Simulation summary

Calculations on Fm-3m Tl2PtCl6(111) on P-6m2 InSe(0001) with r2SCAN+rVV10 with HSE06 band edges yield an Ev(Tl2PtCl6) - Ev(InSe) of -1.66 eV and an Ec(Tl2PtCl6) - Ec(InSe) of -0.20 eV.
With r2SCAN+rVV10, we obtain for P42/mmc PtS(112) on Pnma Sr2Ge(001) a work of separation of 2.17 J m-2, a shortest distance across the interface of 2.49 Å and an interface dipole Δ of 2.83 eV.
With r2SCAN+rVV10, we obtain for Pmmn Cu3Al(100) on I-42d SiO2(101) (remark: this method failed a lab check: work of separation) a work of separation of 0.92 J m-2.
With r2SCAN, we obtain for the Pt3Sn/cadmium selenide (0001) interface an interfacial energy γ of 0.79 J m-2.
With r2SCAN with hybrid band edges, we obtain for amorphous Si1O1.45N0.36 on InAs (remark: a learned potential made the glass; this method failed its lab check) a conduction-band offset ΔEc (barrier for electrons) of 4.679 eV and a valence-band offset ΔEv (barrier for holes) of 2.483 eV.
With r2SCAN+rVV10, we obtain for Fddd TiGe2(010) on P63/mmc Li3As(0001) a shortest distance across the interface of 2.54 Å and an interface dipole Δ of 2.01 eV.
With r2SCAN+rVV10 with HSE06 band edges, we obtain for a tungsten carbide (10-11) contact on molybdenum trioxide (100) (remark: this method failed a lab check: a barrier's change between two metals on one substrate) an electron barrier height of 0.18 eV and a hole barrier height of 3.03 eV.
With r2SCAN with HSE06 band edges, we obtain for the pentatitanium trisilicide/AlGaN2(0001) interface (remark: this method failed its lab check) an electron barrier height of 0.54 eV and a hole barrier height of 3.65 eV.